half-Heusler titanium cobalt antimonide (space group F-43m, no. 216) (biaxially strained by +0.75% in the (001) plane) was studied in DFT-PBEsol, where its calculated band gap equals 1.04 eV.
Sc2MgSi2 (space group P4/mbm) was studied in HSEsol (remark: doubtful), where its density of states within about 0.2 eV of the Fermi level equals 0.247 states/eV per atom.
Within DFT (LDA), AuNi5 (space group Cmmm, no. 65) is found to have a density of states within about 0.4 eV of the Fermi level of 1.593 states/eV per atom, a spin polarisation near the Fermi level of -56.27 % and a largest spin moment on one atom of 0.547 μB.
Within DFT-HSE06, Si3CGe2 (space group I-4m2, no. 119) is found to have a lowest optical phonon at the zone centre (negative if imaginary) of 97.24 cm⁻¹.